Computed values

r²SCAN run on BaAlBSnO6 [No. 146] (remark: doubtful: the cell and its end members may not have kept one structure) finished: mixing energy relative to BaB2SnO6 and BaAl2SnO6 in the R-3 structure = 154.2 meV atom⁻¹